Calculated properties

- CuAu-ordered Ga2AsSb, (001) plane strained biaxially by -2.4%: r2SCAN out-of-plane strain ε_⊥ for the (001) orientation 2.010 %